First-principles data

Formula & Case & Theory & Remark & Zero-point correction to the transition-state energy (relative to the free gas and the empty glass) [eV] \\
\hline
GeSe₂ glass & reaction Ge-Se + HBr → Ge-Br + H-Se of one molecule with one Ge-Se bond, at one 2.51 Å bond picked as typical, with the attacked Ge bonded to 3 Se and 1 Ge, and the leaving Se to 3 Ge at angles of 105° and 111° to the bond & r2SCAN+rVV10 & a learned potential made the glass; the highest of 2 saddles; a higher saddle may lie on the way & -0.03 \\